First-principles data

bare (-111) surface of monoclinic ZrO2, C atom (bonded to 3 H and Al, and to Zr of the surface) of intact adsorbed AlMe2Cl, coverage 0.75 per nm²; r2SCAN ΔSCF on r2SCAN+rVV10 geometries (remark: not checked against measurements); core-level C 1s binding-energy shift (relative to C bonded to 3 H and Al in gaseous AlMe2Cl): -1.34 eV; initial-state part of the C 1s shift (relative to C bonded to 3 H and Al in gaseous AlMe2Cl): 0.01 eV; final-state (screening) part of the C 1s shift (relative to C bonded to 3 H and Al in gaseous AlMe2Cl): -1.35 eV
bare (111)-oriented copper surface, C atom (bonded to 3 H and Si; one of 3 alike) of intact adsorbed SiMe3(NH2), coverage 1.14 per nm²; PBEsol ΔSCF on r2SCAN+rVV10 geometries (remark: not checked against measurements; the hole is probably overscreened in this small cell); core-level C 1s binding-energy shift (relative to C bonded to 3 H and Si in gaseous SiMe3(NH2), after adding the adsorbate-free surface's work function): -0.59 eV
Mo(110) with one threefold-site O atom per two top-layer Mo atoms (2×1 periodicity), C atom (in C8H21N2Si; bonded to 3 H and C; one of 4 alike) of reacted SiH2(NEt2)2 (split into C8H21N2Si (on O) and H (on Mo)), coverage 0.55 per nm²; RPBE ΔSCF on r2SCAN+rVV10 geometries (remark: not checked against measurements; other products may be lower; the hole is probably overscreened in this small cell); core-level C 1s binding-energy shift (relative to C bonded to 3 H and C in gaseous SiH2(NEt2)2, after adding the adsorbate-free surface's work function): -0.07 eV
alpha-aluminum(III) oxide, (C_O + Zr_Al) complex, charge +1, atom: C with 1 O at 1.71 Å, 3 Al at 1.97 to 2.03 Å and 1 Zr at 2.16 Å, part of the defect; HSE06 ΔSCF on r2SCAN geometries (remark: such values missed their lab check); core-level C 1s binding-energy shift (relative to C on Al's site at charge +1): -8.63 eV
hydroxylated monoclinic HfO2(-111), with 2.3 terminal OH, 2.3 bridging OH and 2.3 H2O per nm², C atom (in C12H33HfN4; bonded to 3 H and N; C-N 1.47 Å) of reacted Hf(NEtMe)4 (turned into C12H33HfN4 (with H from the slab, on Hf and O)), coverage 0.76 per nm²; PBEsol ΔSCF on r2SCAN+rVV10 geometries (remark: not checked against measurements; other products may be lower); core-level C 1s binding-energy shift (relative to C bonded to 3 H and N in gaseous Hf(NEtMe)4, a mean over 4 such atoms): -0.08 eV
bare AlN(10-10), C atom (in C2H6N; bonded to 3 H and N; C-N 1.47 Å) of the adsorbed product of the step Hf(NMe2)4 → Hf(NMe2)3* + NMe2*, coverage 1.08 per nm²; HSE06 ΔSCF on r2SCAN+rVV10 geometries (remark: not checked against measurements; the product may have lower forms); core-level C 1s binding-energy shift (relative to C bonded to 3 H and N in gaseous Hf(NMe2)4, a mean over 8 such atoms): -1.00 eV
bare TiO2 anatase (101) surface, C atom (in C8H24N4Ta; bonded to 3 H and N; C-N 1.47 Å; one of 6 alike) of the adsorbed product of the step Ta(NMe2)5 → Ta(NMe2)4* + NMe2*, coverage 0.86 per nm²; HSE06 ΔSCF on r2SCAN+rVV10 geometries (remark: not checked against measurements; the product may have lower forms); core-level C 1s binding-energy shift (relative to C bonded to 3 H and N in gaseous Ta(NMe2)5): 0.12 eV
bare (111)-oriented iridium surface, C atom (bonded to 3 H and C; one of 3 alike) of intact adsorbed tBuOH, coverage 0.98 per nm²; PBEsol ΔSCF on r2SCAN+rVV10 geometries (remark: not checked against measurements); core-level C 1s binding-energy shift (relative to C bonded to 3 H and C in gaseous tBuOH, after adding the adsorbate-free surface's work function): -0.66 eV